Simulation summary

rSCAN run on VPt (space group Pm-3m, No. 221) (remark: doubtful) finished: average vF = 3.302 10⁵ m/s, spin polarization near EF = 49.45 %
DFT-HSE06 run on Zn2ScGa3O8 (space group R-3m, No. 166) finished: theoretical VBM–CBM gap = 4.4 eV
DFT-HSE06 run on WP (space group P-6m2) finished: electronic density of states near the Fermi level (within about 0.2 eV) = 0.311 states/eV per atom, average vF = 8.110 10⁵ m/s
DFT-PBEsol run on MgLu2Zn (space group Fm-3m, No. 225) finished: bulk modulus B = 58 GPa
DFT-HSE06 run on NbW (space group Pm-3m, No. 221) finished: theoretical VBM–CBM gap = 0.0 eV
PBEsol+DMFT run on Ca5VO6 (space group C2/m), -1% uniaxial strain along [010] (remark: not the ground state) finished: largest long-lived d-shell local moment in the paramagnetic state = 2.935 Bohr magnetons, largest instantaneous d-electron local moment = 3.004 Bohr magnetons
DFT-HSE06 run on Ca6SnSe2S6 (space group Fm-3m) (remark: without LO-TO splitting) finished: maximum zone-center phonon frequency (no LO-TO splitting) = 297 cm⁻¹
SG4 run on CaMg2Sb2 (space group P-3m1, No. 164), +1% uniaxial strain along [11-20] finished: energy difference ΔE with respect to the unstrained lattice = 0.555 meV per atom, uniaxial stress σ (positive in tension) = 0.657 GPa